- GaInN2 (space group P4/mmm, #123), under 20 GPa: SevenNet-l3i5 (machine-learned potential) cell volume per atom 10.7 Å³ per atom
- Ti2SiGeO8 (space group Immm, #71), under biaxial strain of +1% in the (001) plane: rigid-ion Morse (force field) strain energy 3.677 meV/atom, ⟨σ∥⟩ (tension positive) 6.000 GPa